First-principles data

crystal; space group; method; remark; result
intermetallic ScPd4InGa2; P4/mmm; DFT (r2SCAN); -; E_f -0.71 eV per atom
ordered MgTe0.2Se0.8; Immm; r2SCAN+D3(BJ); -; calculated band gap 1.53 eV
Ba4CaTe5; I4/mmm; DFT (r2SCAN); doubtful; conduction-band effective mass 0.40 m₀
Sr3OTe2; P-3m1; DFT-LDA; doubtful: it includes the strain energy of another functional's geometry; E_f -1.95 eV per atom